Calculated properties

RPBE gives Nb solute at the Σ19 (116)/[1-10] symmetrical tilt grain boundary of bcc Mo (one solute atom per 0.61 nm²) (remark: the same calculation in r2SCAN missed its lab check) a segregation energy from a substitutional site in bulk Mo (negative if bound) (most stable site) of -0.35 eV.